Formula; Case; Method; Remark; Result
Pca2_1 Hf0.5Zr0.5O2(001) ferroelectric capacitor with Si-terminated CoSi2(001) electrodes under short-circuit boundary conditions; 8 cation planes thick, ordered alloy, fluorite-type CoSi2 strained to fit the film, abrupt single-domain model, polarization counted from cubic fluorite, with 1 O removed for each outermost cation at its top interface; PBEsol on r²SCAN+rVV10 geometries; "not checked against measurements; the electrode is strained by up to 5.1%; electrons in the film probably pin an interface's barrier"; difference in electron barrier height averaged over both contacts (upward minus downward polarisation) -0.59 eV
Pca2_1 Hf0.5Zr0.5O2(111) ferroelectric capacitor with Pt(111) electrodes under short-circuit boundary conditions; 6 cation planes thick, ordered alloy, fcc Pt strained to fit the film, abrupt single-domain model, polarization counted from cubic fluorite, with Si in place of all the outermost cations at its top interface; TASK on r²SCAN+rVV10 geometries; "not checked against measurements; an electrode reconstructed; rough, as the potential in the film isn't linear"; difference in electron barrier height averaged over both contacts (upward minus downward polarisation) -1.07 eV
shorted parallel-plate capacitor made of (0001)-oriented WZ AlN and (111)-oriented, titanium-terminated TiN electrodes; 8 cation planes thick, rock-salt TiN strained to fit the film, abrupt single-domain model, with 1/3 N added for each outermost cation at its top interface; TASK on r²SCAN+rVV10 geometries; not checked against measurements; difference in electron barrier height averaged over both contacts (upward minus downward polarisation) -0.26 eV
shorted parallel-plate capacitor made of (0001)-oriented WZ Al0.67Sc0.33N and (111)-oriented, titanium-terminated TiN electrodes; 8 cation planes thick, ordered alloy with zigzag chains of the rarer cation, rock-salt TiN strained to fit the film, single domain, with 1/3 O added for each outermost cation at its top interface; TASK on r²SCAN+rVV10 geometries; "not checked against measurements; the electrode is strained by up to 5.6%; an interface reacted; sensitive to spin; carriers spilled into the film in r2SCAN+rVV10, so barriers and fields reflect a pinned band edge, not the interface"; difference in electron barrier height averaged over both contacts (upward minus downward polarisation) 0.39 eV
ferroelectric Pca2_1 HfO2(001) film sandwiched between Mo(110) electrodes under short-circuit conditions; 8 cation planes thick, bcc Mo strained to fit the film, abrupt single-domain model, polarization counted from cubic fluorite, with 1/2 O added for each outermost cation at its top interface; RPBE on r²SCAN+rVV10 geometries; not checked against measurements; "difference in electron barrier height averaged over both contacts (upward minus downward polarisation) -0.30 eV; [E(P↑) − E(P↓)]/A -0.03 J/m²"
a shorted capacitor of polar (Pca21) Hf0.5Zr0.5O2 (111) between Ru(0001) electrodes; 6 cation planes thick, ordered alloy, hcp Ru strained to fit the film, abrupt single-domain model, polarization counted from cubic fluorite, with Ge in place of all the outermost cations at its top interface; RPBE on r²SCAN+rVV10 geometries; not checked against measurements; "difference in electron barrier height averaged over both contacts (upward minus downward polarisation) -0.17 eV; [E(P↑) − E(P↓)]/A -0.28 J/m²"
(0001)-oriented wurtzite-type Al0.67Sc0.33N between Ru(0001) electrodes at zero bias; 8 cation planes thick, ordered alloy with zigzag chains of the rarer cation, hcp Ru strained to fit the film, abrupt single-domain model, with 2/3 N added for each outermost cation at its top interface; r²SCAN+rVV10; not checked against measurements; "difference in electron barrier height averaged over both contacts (upward minus downward polarisation) -0.25 eV; [E(P↑) − E(P↓)]/A -2.04 J/m²; top-electrode bias that makes the up and down polarization states degenerate, to first order 0.97 V"
shorted MIM capacitor with a wurtzite Al0.67Sc0.33N(0001) dielectric and Pt(111) electrodes; 8 cation planes thick, ordered alloy with zigzag chains of the rarer cation, fcc Pt strained to fit the film, abrupt single-domain model, with Ga in place of all the outermost cations at its top interface; PBEsol on r²SCAN+rVV10 geometries; not checked against measurements; "difference in electron barrier height averaged over both contacts (upward minus downward polarisation) 0.09 eV; [E(P↑) − E(P↓)]/A -0.54 J/m²"
ferroelectric o-phase (Pca21) Hf0.5Zr0.5O2 (001) layer between two grounded Ta-terminated TaN (111) contacts; 8 cation planes thick, ordered alloy, rock-salt TaN strained to fit the film, abrupt single-domain model, polarization counted from cubic fluorite, with 1/2 O added and 1/2 H added for each outermost cation at its top interface; RPBE on r²SCAN+rVV10 geometries; "not checked against measurements; an electrode reconstructed; a band edge may be pinned at the Fermi level"; difference in electron barrier height averaged over both contacts (upward minus downward polarisation) 0.11 eV
a shorted capacitor of polar (Pca21) HfO2 (111) between Ru(0001) electrodes; 6 cation planes thick, hcp Ru strained to fit the film, abrupt single-domain model, polarization counted from cubic fluorite, with 1/2 O added and 1/2 H added for each outermost cation at its top interface; RPBE on r²SCAN+rVV10 geometries; not checked against measurements; "difference in electron barrier height averaged over both contacts (upward minus downward polarisation) -0.16 eV; [E(P↑) − E(P↓)]/A -0.05 J/m²"
ferroelectric Pca2_1 ZrO2(001) film sandwiched between Mo(110) electrodes under short-circuit conditions; 8 cation planes thick, bcc Mo strained to fit the film, abrupt single-domain model, polarization counted from cubic fluorite, with 1/2 N added for each outermost cation at its top interface; TASK on r²SCAN+rVV10 geometries; not checked against measurements; difference in electron barrier height averaged over both contacts (upward minus downward polarisation) -0.44 eV
ferroelectric Pca2_1 Hf0.5Zr0.5O2(001) film sandwiched between W(110) electrodes under short-circuit conditions; 8 cation planes thick, ordered alloy, bcc W strained to fit the film, single domain, polarization counted from cubic fluorite, with Sn in place of all the outermost cations at its top interface; LDA on r²SCAN+rVV10 geometries; "not checked against measurements; an interface reacted"; "difference in electron barrier height averaged over both contacts (upward minus downward polarisation) -0.08 eV; [E(P↑) − E(P↓)]/A -0.69 J/m²"
a shorted capacitor of tetragonal (P4mm) PbZr0.5Ti0.5O3 (001) between TiC(001) electrodes; 16 cation planes thick, ending in (Zr,Ti)O2 below and PbO above, ordered alloy, rock-salt TiC strained to fit the film, abrupt single-domain model; PBEsol on r²SCAN+rVV10 geometries; "not checked against measurements; the electrode is strained by up to 7.7%; carriers spilled into the film in r2SCAN+rVV10, so barriers and fields reflect a pinned band edge, not the interface"; difference in electron barrier height averaged over both contacts (upward minus downward polarisation) -0.31 eV